DFT results

Within r2SCAN on HSE06 geometries, Mn on Ga's site next to Zn on Ga's site in wurtzite GaN (space group P63mc) (charge -1, spin 2, about Cs symmetry, nucleus: Ga with 4 N at 1.91 to 1.96 Å, 3.17 Å from the atom with the most spin, mean of 2 alike) (remark: the isotropic part lacks core polarization; in a test radical the isotropic part was over 25% off the all-electron value) is found to have an isotropic ⁶⁹Ga hyperfine coupling a of 30.5 MHz and an axial ⁶⁹Ga hyperfine coupling b (A∥ = a + 2b) of 1.69 MHz.